With DFT-r2SCAN, we obtain for ordered Sn0.5Ge0.25Si0.25 (R3m) a ΔH_f of 0.20 eV per atom.